a 5-layer stack of BN in Ab Bc Ca Bc Ab stacking (registry given bottom first, anions in caps) was studied in r2SCAN+rVV10 (remark: not checked against measurements), where its conduction band minimum at M relative to the top vacuum level equals -1.353 eV, its layer 1 character of the conduction-band minimum (bottom layer = 1) equals 6 %, its layer 2 character of the conduction-band minimum (bottom layer = 1) equals 19 %, its layer 3 character of the conduction-band minimum (bottom layer = 1) equals 51 %, its layer 4 character of the conduction-band minimum (bottom layer = 1) equals 19 % and its layer 5 character of the conduction-band minimum (bottom layer = 1) equals 6 %.
Within HSE06 on r2SCAN+rVV10 geometries, a 5-layer stack of WS2 in AbA BaB AcA BaB AbA stacking (sites lettered from the bottom, anions in capitals) (remark: not checked against measurements) is found to have a CBM energy at 0.53 of the distance from Γ to K, referenced to the top-surface vacuum level of -3.808 eV, a layer 1 character of the conduction-band minimum (bottom layer = 1) of 12 %, a layer 2 character of the conduction-band minimum (bottom layer = 1) of 26 %, a layer 3 character of the conduction-band minimum (bottom layer = 1) of 23 %, a layer 4 character of the conduction-band minimum (bottom layer = 1) of 26 % and a layer 5 character of the conduction-band minimum (bottom layer = 1) of 12 %.
Within HSE06 on r2SCAN+rVV10 geometries, the AbA CaC AbA CaC AbA stacking polytype of 5-layer MoS₂ (registry given bottom first, anions in caps) (remark: not checked against measurements) is found to have a CB edge position (K point) vs. top vacuum level of -4.268 eV, a layer 1 character of the conduction-band minimum (bottom layer = 1) of 0.00 %, a layer 2 character of the conduction-band minimum (bottom layer = 1) of 50 %, a layer 3 character of the conduction-band minimum (bottom layer = 1) of 0.00 %, a layer 4 character of the conduction-band minimum (bottom layer = 1) of 50 % and a layer 5 character of the conduction-band minimum (bottom layer = 1) of 0.00 %.
5-layer WSe₂ with AbA BaB AcA CbC BcB stacking (registry given bottom first, anions in caps) was studied in rev-vdW-DF2 with spin-orbit coupling (remark: not checked against measurements), where its CBM energy at 0.56 of the distance from Γ to K, referenced to the top-surface vacuum level equals -4.180 eV, its layer 1 character of the conduction-band minimum (bottom layer = 1) equals 11 %, its layer 2 character of the conduction-band minimum (bottom layer = 1) equals 44 %, its layer 3 character of the conduction-band minimum (bottom layer = 1) equals 31 %, its layer 4 character of the conduction-band minimum (bottom layer = 1) equals 12 % and its layer 5 character of the conduction-band minimum (bottom layer = 1) equals 2 %.